With BLYP, we obtain for the (100) surface of K2PtH4 (space group I4/mmm) (14.2 Å film) (remark: doubtful: it includes the strain energy of another functional's geometry) a surface energy of 0.19 J m-2.
With DFT-r2SCAN, we obtain for the (100) surface of LaIrNiAs2 (space group P4/nmm) (4.4 Å thick layer) (remark: doubtful: it includes the strain energy of another functional's geometry) a surface energy of 0.97 J m-2.
Calculations on the (001) surface of bcc Fe (space group Im-3m) (9.9 Å thick layer) with EAM (force field) yield a surface energy of 1.79 J m-2. In experiments on Fe (Im-3m), the mean surface energy is 1.95 J/m².
With DFT-PBE, we obtain for the (001) surface of HfTi2N3 (space group Immm) (4.6 Å thick layer) a surface energy of 2.76 J m-2.
Calculations on the (100) surface of Ni3Fe (space group I4/mmm) (3.5 Å thick layer) with DFT-PBEsol (remark: doubtful: it includes the strain energy of another functional's geometry) yield a surface energy of 2.94 J m-2.
With r2SCAN+rVV10, we obtain for the (010) surface of FeB4 (space group Pnnm) (7.9 Å thick layer) (remark: doubtful: it includes the strain energy of another functional's geometry) a surface energy of 4.00 J m-2.
With DFT (LDA), we obtain for the (010) surface of PtNiGeSi (space group P21/m) (7.1 Å film) (remark: doubtful: it includes the strain energy of another functional's geometry) a surface energy of 1.91 J m-2.
With PW91, we obtain for the (0001) surface of A-type Sc2O3 (5.5 Å thick layer) (remark: doubtful: it includes the strain energy of another functional's geometry) a surface energy of 0.34 J m-2.